{"compound": "Mn2Pt5In", "space_group": "Pbam, no. 55", "method": "r²SCAN", "mean atoms-in-molecules (AIM) basin volume for Mn [Å^3]": 10.2, "mean atoms-in-molecules (AIM) basin volume for Pt [Å^3]": 18.2, "mean atoms-in-molecules (AIM) basin volume for In [Å^3]": 13.8}